Computed values

anatase TiO$_2$:Sc,V (1 Sc and 1 V at Ti sites, 16-formula-unit cell), lowest-energy configuration found, zero stress by r2SCAN+rVV10 (remark: this method missed its lab check; these methods wrongly put other TiO2 phases below rutile) -> relative energy (rutile = 0) 7.9 meV per formula unit